Simulation summary

When electrons in ZrAs2 in Pnma is calculated with HSE06 with spin–orbit coupling, the Seebeck coefficient S at T = 900 K and doping concentration 1e+18 cm⁻³ is -7 uV/K, the Seebeck coefficient S at T = 900 K and doping concentration 1e+19 cm⁻³ is -7 uV/K, the Seebeck coefficient S at T = 900 K and doping concentration 1e+20 cm⁻³ is -12 uV/K and the Seebeck coefficient S at T = 900 K and doping concentration 1e+21 cm⁻³ is -37 uV/K.
When hole carriers in Ti2In2O7 in C2/m, #12 is calculated with r2SCAN with spin–orbit coupling, the Seebeck coefficient S at T = 900 K and doping concentration 1e+18 cm⁻³ is 859 uV/K, the Seebeck coefficient S at T = 900 K and doping concentration 1e+19 cm⁻³ is 661 uV/K, the Seebeck coefficient S at T = 900 K and doping concentration 1e+20 cm⁻³ is 462 uV/K and the Seebeck coefficient S at T = 900 K and doping concentration 1e+21 cm⁻³ is 264 uV/K.
We ran HSE06 with spin–orbit coupling on hole carriers in NaCl-type MgSe and found that its Seebeck coefficient S at T = 900 K and doping concentration 1e+18 cm⁻³ is 729 uV/K, its Seebeck coefficient S at T = 900 K and doping concentration 1e+19 cm⁻³ is 531 uV/K, its Seebeck coefficient S at T = 900 K and doping concentration 1e+20 cm⁻³ is 336 uV/K and its Seebeck coefficient S at T = 900 K and doping concentration 1e+21 cm⁻³ is 165 uV/K.
When hole carriers in C8H8BF2LiN2O4 in P21/m, #11 is calculated with HSE06 with spin–orbit coupling (remark: The holes are so heavy that they may hop rather than move in bands, which the calculation assumes), the Seebeck coefficient S at T = 900 K and doping concentration 1e+18 cm⁻³ is 775 uV/K, the Seebeck coefficient S at T = 900 K and doping concentration 1e+19 cm⁻³ is 577 uV/K, the Seebeck coefficient S at T = 900 K and doping concentration 1e+20 cm⁻³ is 377 uV/K and the Seebeck coefficient S at T = 900 K and doping concentration 1e+21 cm⁻³ is 170 uV/K.